Computed values

| Formula | Symmetry | Case | Functional | Remark | Result | experiment |
|---|---|---|---|---|---|---|
| Sb2AsS2 | C2/m | +1.5% biaxial strain in the (100) plane | HSE06+D3 | - | a-axis lattice constant 10.80 angstrom; cell parameter along the b axis 3.991 angstrom; lattice parameter c 12.65 angstrom; crystal density 5.174 g/cc; nearest-neighbor distance averaged over all atoms 2.448 angstrom; minimum distance from As to its nearest neighbors 2.427 angstrom | unstrained Sb2AsS2 (paakkonenite, C2/m): density 5.21 g/cm³ |
| Hf2TiS4Se2 | Cm | - | HSE06+D3 | - | a-axis lattice constant 18.61 angstrom; cell parameter along the b axis 3.588 angstrom; lattice parameter c 6.094 angstrom; crystal density 5.641 g/cc; nearest-neighbor distance averaged over all atoms 2.494 angstrom; angle between the a and c axes of the conventional cell 90.21 degrees | - |
| Mn5Ir4 | I4/mmm | at 3 GPa | GGA-PBEsol | not the ground state; doubtful | a-axis lattice constant 7.890 angstrom; lattice parameter c 3.647 angstrom; crystal density 15.27 g/cc; nearest-neighbor distance averaged over all atoms 2.580 angstrom; minimum distance from Ir to its nearest neighbors 2.580 angstrom; longest center-to-vertex distance in the Ir coordination polyhedron 2.645 angstrom | - |
| RuAg2Cu3 | P3m1 | -1.2% biaxial strain in the (0001) plane | GGA-PBEsol | - | a-axis lattice constant 2.646 angstrom; lattice parameter c 13.27 angstrom; crystal density 10.47 g/cc; nearest-neighbor distance averaged over all atoms 2.583 angstrom; minimum distance from Ag to its nearest neighbors 2.646 angstrom; longest center-to-vertex distance in the Ag coordination polyhedron 2.863 angstrom | - |